Computed values

Q: What does DFT-r2SCAN give for the Ia-3 phase of In2O3 with titanium incorporated at 1.56% of its indium sites (4.8×10²⁰ dopants per cm³) (periodic array of neutral dopants, site beside 6 O, at the undoped r2SCAN lattice, site symmetry 2, no spin-orbit coupling) (remark: not checked against measurements; another form is close in energy, and other methods may prefer it)?
A: The shift of the valence band edge on doping (aligned at the host's cores) is -0.015 eV, the spectral weight kept by the valence band edge is 95 %, the share of the valence band edge on Ti is 0.0 %, the shift of the conduction band edge on doping (aligned at the host's cores) is 0.020 eV, the spectral weight kept by the conduction band edge is 99 % and the share of the conduction band edge on Ti is 0.3 %.